Crystal, System, Method, Nuclear quadrupole coupling constant (NQCC) of gallium-69 [MHz], ∫(ρ↑ − ρ↓) dV over the atom's Voronoi cell [electrons]
GaN, "cadmium-on-gallium substitution complexed with a silicon-on-gallium substitution (CdGa–SiGa), charge +1, spin 1/2, about C1 symmetry, nucleus: Ga with 4 N at 1.93 to 1.97 Å, 5.16 Å from the atom with the most spin", DD-PBE0 on HSE06 geometries, 3.42, 0.003